{"compound": "LaY3O6 (lanthanum yttrium oxide)", "space_group": "R3", "system": "-1.5% (0001) biaxial strain, out-of-plane dimension fixed", "method": "HSE06@PBE", "calculated smallest direct gap [eV]": 6.489}